Computed values

With r2SCAN+rVV10, we obtain for Hf0.5Zr0.5O2 in the tetragonal P42/nmc structure with Pr replacing 6.25% of the cations, charge-balanced by vacancies on 1.56% of the O sites (0 GPa, Hf15Zr15Pr2O63 quasirandom supercell, single configuration) (remark: the tetragonal cell is distorted, and is tetragonal only on average) a mean Bader charge of Pr of 2.23 e, a mean Bader charge of Hf of 2.73 e, a mean Bader charge of Zr of 2.69 e and a mean Bader charge of O of -1.36 e.